Simulation summary

Formula, Space group, Case, Theory, Result
Sb2SeTe2, R3m, "sheet, 1 layer", PET-OMat-S+D3(BJ) (machine-learned potential), cleavage energy 0.49 J m⁻²
TaNbCN, P3m1, -, PET-OMAD-S (machine-learned potential), lowest optical-branch frequency at the BZ center (negative for an imaginary mode) 154.0 cm-1
Ti2NbN3, P-3m1, "(10-10) surface plane, slab thickness = 5.2 Å", DFT-PBEsol, γ_surf 2.81 J m⁻²
Sn2Ge2SeTe3, Cm, -, PET-OMat-S (machine-learned potential), incompressibility 28 GPa